Formula	Case	Theory	Remark	Core-level C 1s binding-energy shift (relative to C bonded to 3 H and C in gaseous Hf(OEt)4) [eV]
α-cristobalite SiO2(101) slab with single (Q3) silanols at a coverage of 4.9 nm⁻²	C atom (in C6H15HfO3; bonded to 3 H and C; one of 3 alike) of the adsorbed product of the step O-H* + Hf(OEt)4 → O-Hf(OEt)3* + EtOH, adsorbate coverage of 0.61 per nm²	HSE06 ΔSCF on r²SCAN+rVV10 geometries	not checked against measurements; the product may have lower forms	-0.36